Computed values

Formula  Space group  Case  Functional  Remark  Energy relative to the rocksalt structure [meV/atom]
cubic BiTe  F-43m, cubic  -  PBEsol  -  330.2
cubic ZnSe  -  zinc-blende starting geometry  r2SCAN-L  -  -307.9
hexagonal NpN  P63/mmc, hexagonal  -  r2SCAN+SOC  doubtful: it includes the strain energy of another functional's geometry  338.5
NbC  P63/mmc  -  RPA@r2SCAN  -  10.82
hexagonal TaC  P63/mmc, hexagonal  initial structure: NiAs type  WC  doubtful: it includes the strain energy of another functional's geometry  365.7
orthorhombic GeS  Pnma  -  r2SCAN+rVV10  -  -99.17
hexagonal TiC  P63/mmc, hexagonal  -  RPA@r2SCAN  -  428.2
wurtzite HgSe  P63mc, hexagonal  -  OFR2  -  -88.71
wurtzite LiCl  -  -  r2SCAN  doubtful: it includes the strain energy of another functional's geometry  3.77